DFT results

Formula & Space group & System & Theory & Remark & Result & measured \\
\hline
GeSiO4 & C2221 & - & DFT (PBEsol) & - & theoretical widest gap near the Fermi level 4.333 eV; theoretical gap between filled and empty levels 4.333 eV & - \\
4H-SnS₂ & P6₃mc & isolated sheet, 4-layer & HSE06 hybrid DFT & - & ionization potential 7.29 eV & SnS2 (P-3m1): ionisation energy 6.44 eV (single crystal, 300 K, slight surface contamination, possible band bending, XPS) \\
1T-PtTe₂ & - & - & AM05 & doubtful & mean Fermi velocity 5.433 10⁵ m/s & - \\
ordered Sn₀.₂₅Si₀.₇₅O₂ & Cmmm & - & DFT-LDA & - & lattice constant a 5.986 Å; lattice constant b 6.165 Å; lattice constant c 5.632 Å & - \\
Al₂MnO₄ & I4₁/amd & Pb_{Al}, 1 of 8 replaced & DFT (PBE) & - & lattice constant c 8.386 Å; mean distance from the doped site to its 6 nearest neighbours 2.305 Å; change in volume per atom 5.827 % & - \\
SrH₂ & - & film with its surfaces parallel to the (001) planes, thickness ≈ 14 Å & HSE06 hybrid DFT & - & theoretical smallest direct gap 3.844 eV & - \\
WGeSi & - & (010) film, about 8 Å thick ({001} on the underlying tetragonal axes), with C for the outermost Ge & DFT (PBE) & - & mean distance to the nearest neighbour 2.304 Å; height between the outermost atoms 6.674 Å; distance from a replaced site to the nearest atom of the rest of the film 1.909 Å & - \\
PdIrGe₂ (010) & Pmc2₁ & slab thickness = 18.6 Å & r2SCAN meta-GGA & - & density of states within about 0.2 eV of the Fermi level 0.198 states/eV per atom & - \\
Sn3GeO8 & C2/m & neutral O vacancy (site 1 of 3), 36-atom cell, from the pure elements & DFT-LDA & doubtful: it includes the strain energy of another functional's geometry & formation energy 4.37 eV & - \\
rock salt PbSe (110) & Fm3̄m & slab thickness = 8.6 Å & r2SCAN+rVV10 & doubtful: it includes the strain energy of another functional's geometry & surface energy 0.45 J/m2 & - \\
β-Ga2O3 & C2/m & (100) surface, 17.9 Å film & revPBE+D3(BJ) & doubtful: it includes the strain energy of another functional's geometry & surface energy 0.85 J/m2 & - \\
AlRu & - & film with its surfaces parallel to the (110) planes, thickness of about 8 Å, with substitution of the outermost Al by Ta & DFT (PBEsol) & - & theoretical band gap 0.00 eV & - \\
alpha-Pt₂Si (100) & - & slab thickness = 7.9 Å & DFT (PBE) & doubtful & density of states within about 0.2 eV of the Fermi level 0.549 states/eV per atom & - \\
NiCo₂Ir (100) & P2₁/m & slab thickness = 10.3 Å & DFT (PBE) & - & density of states within about 0.2 eV of the Fermi level 1.244 states/eV per atom; spin polarisation near the Fermi level -41.12 %; largest spin moment on one atom 2.022 μB & - \\
TiSiGe & P2/c & - & DFT (PBE) & - & density of states within about 0.4 eV of the Fermi level 0.354 states/eV per atom & - \\
Mo₃Se₄S₂ & - & isolated sheet & r2SCAN+rVV10 & - & ionization potential 5.72 eV & - \\
WNbSSe₃ & Pmm2 & - & r2SCAN+rVV10 & - & density of states within about 0.4 eV of the Fermi level 0.383 states/eV per atom & - \\
ordered PtS₀.₇₅SeTe₀.₂₅ & Pm & - & PBE+D3(BJ) & - & mean spacing of the layers 9.606 Å & - \\
Ge₄BiSb₃Te₁₀ & Pm & - & PET-OMat-S (machine-learned potential) & - & highest zone-centre vibration of the computed cell 169.6 cm⁻¹; energy of mixing from Ge2Sb2Te5 and Ge2Bi2Te5 in the Cm structure 0.883 meV/atom & - \\
ZrHf₂S₆ & C2/m & isolated sheet, 2-layer & PBE+rVV10L & - & electron affinity 5.30 eV & - \\
PtS₂ & Pa3̄ & - & r2SCAN meta-GGA & - & density of states within about 0.4 eV of the Fermi level 0.623 states/eV per atom & - \\
SnBaS₂ & - & film with its surfaces parallel to the (010) planes, thickness of about 12 Å, with substitution of the outermost Ba by Pb & DFT (PBEsol) & - & mean distance to the nearest neighbour 2.641 Å; height between the outermost atoms 8.775 Å; distance from a replaced site to the nearest atom of the rest of the film 2.671 Å & - \\
Al₃PAs₂ (010) & Imm2 & slab thickness = 12.0 Å & PW91 & - & ionization potential 5.49 eV & - \\
Bi₂Se & P3̄m1 & Fe_{Bi} (site 3 of 4), 12.5% Fe-doped & DFT-LDA & - & density of states within about 0.4 eV of the Fermi level 0.629 states/eV per atom; spin polarisation near the Fermi level -24.13 %; net spin moment of the cell 1.905 μB; largest spin moment on one atom 1.831 μB & - \\
PbBr₂ & R3̄m & isolated sheet, 2-layer & HSE06@PBE & - & electron affinity 4.02 eV & - \\
rock salt InN (110) & Fm3̄m & slab thickness = 6.7 Å & DFT (PBE) & - & work function 4.55 eV & - \\
Ga2TeSe & R3m & - & PBE+D3(BJ) & - & volume 27.0 Å³/atom & - \\
Mg2ZnO3 & P-3m1 & neutral Mg vacancy (site 1 of 2), 48-atom cell, from the pure elements & MACE-MPA-0 (machine-learned potential) & - & formation energy 5.30 eV & - \\
ZnSnSSe & R3m & isolated sheet, 1-layer & HSE06@PBE & - & theoretical band gap 2.44 eV & - \\
NiAl₂ (112̄0) & P3̄m1 & slab thickness = 9.7 Å & DFT (PBEsol) & - & theoretical band gap 0.00 eV & - \\
InAgAu (112̄0) & R3m & slab thickness = 6.2 Å & DFT (PBEsol) & doubtful: the k-mesh, or the interpolation on it, may be too coarse & density of states within about 0.2 eV of the Fermi level 0.388 states/eV per atom & - \\
Cd₄BeSe₂Te₃ (010) & Cm & slab thickness = 8.7 Å & r2SCAN meta-GGA & - & surface energy 0.28 J/m2 & - \\